DFT results

amorphous HfO2 with 6.7 OH/nm², reaction [C3H3N2]H* + HfCl4 → [C3H3N2]HfCl3* + HCl at a full inhibitor layer of imidazole (bound by imidazole + OH* → C3H3N2* + H2O; 3.3 per nm²), surface cell area 1.19 nm², p = 10 Pa by transition-state theory on rev-vdW-DF2//r²SCAN+rVV10 (remark: not checked against measurements; an unconfirmed saddle; one patch of a glass that a learned potential made; with estimated vibrations) -> log10 of the net rate per site in s⁻¹ at 150 °C, for this reaction in the absence of competing ones -10.6, log10 of the net rate per site in s⁻¹ at 250 °C, for this reaction in the absence of competing ones -6.1, log10 of the net rate per site in s⁻¹ at 350 °C, for this reaction in the absence of competing ones -3.0